{"formula": "InGa5S8", "sg": "P2/m", "xc": "PET-OMat-S (machine-learned potential)", "remark": "doubtful: it includes the strain energy of another functional's geometry", "ΔH_mix relative to In3S4 (R-3m) and Ga3S4 (R-3m) [meV atom⁻¹]": 10.73}